We ran GGA-PBEsol on a sheet of HfSTe (two layers, parallel, Te over Hf) and found that its mean density of states in a window of roughly ±0.2 eV centred on EF is 0.227 states/eV per atom.

When a sheet of TaS2 (two layers, parallel, S over Ta) is calculated with LDA (VWN), the mean density of states in a window of roughly ±0.2 eV centred on EF is 0.496 states/eV per atom.

When a sheet of SSeV (double layer, interlayer rotation 180°, Se–Se eclipsed across the interface) is calculated with DFT-LDA, the mean density of states in a window of roughly ±0.2 eV centred on EF is 0.743 states/eV per atom, the electron spin polarization in an energy window around EF is 2.00 % and the largest local magnetic moment (spin contribution) is 0.418 Bohr magnetons.

We ran r²SCAN on a sheet of titanium selenide TiSe2 (bilayer, 180° twist, Se above subsurface Se) and found that its mean density of states in a window of roughly ±0.2 eV centred on EF is 0.240 states/eV per atom.

We ran GGA-PBE on a sheet of CdSeSiTe2 (double layer, interlayer rotation 180°, Te–Te eclipsed across the interface) (remark: doubtful) and found that its mean density of states in a window of roughly ±0.2 eV centred on EF is 0.374 states/eV per atom.

We ran GGA-PBE on a sheet of niobium sulfide NbS2 (double layer, interlayer rotation 180°, S at the Nb top site) and found that its mean density of states in a window of roughly ±0.2 eV centred on EF is 0.582 states/eV per atom.

When a sheet of BrNNb (double layer, interlayer rotation 180°, Br at the N top site) is calculated with DFT-LDA, the mean density of states in a window of roughly ±0.2 eV centred on EF is 1.207 states/eV per atom.

We ran GGA-PBE on a sheet of SeSnTe and found that its mean density of states in a window of roughly ±0.2 eV centred on EF is 0.409 states/eV per atom.

We ran PBE+D3(BJ) on a sheet of SeTeZr (double layer, interlayer rotation 180°, Se at the Te top site) and found that its mean density of states in a window of roughly ±0.2 eV centred on EF is 0.242 states/eV per atom and its bilayer E_bind per unit area is 0.307 J m⁻².

When a sheet of zirconium telluride ZrTe2 is calculated with r²SCAN, the mean density of states in a window of roughly ±0.2 eV centred on EF is 0.285 states/eV per atom.

We ran LDA (VWN) on a sheet of YInCl2 (two layers, turned 180°, Cl over Cl) and found that its mean density of states in a window of roughly ±0.2 eV centred on EF is 0.984 states/eV per atom.

When a sheet of cobalt oxide CoO2 (double layer, interlayer rotation 180°, O–O eclipsed across the interface) is calculated with PBE+D3(BJ), the mean density of states in a window of roughly ±0.2 eV centred on EF is 0.745 states/eV per atom, the electron spin polarization in an energy window around EF is -77.19 %, the largest local magnetic moment (spin contribution) is 0.744 Bohr magnetons and the bilayer E_bind per unit area is 0.236 J m⁻².